Computed values

* BaSr3Se3Te (Pmmm): DFT (PBEsol) shear modulus (Hill average) 25.10 GPa, Young's modulus (Hill average) 62.61 GPa, energy of mixing from Ba4Se3Te and Sr4Se3Te in the Pmmm structure 5.720 meV/atom, Poisson's ratio (Hill average) 0.247, longitudinal speed of sound in a polycrystal 3.924 km/s, transverse speed of sound in a polycrystal 2.274 km/s
* Cu6YGe2 (P4/mmm, tetragonal), lead-for-germanium substitution, 1 in every 8 substituted: PET-OMat-S (machine-learned potential) substitution energy 1.66 eV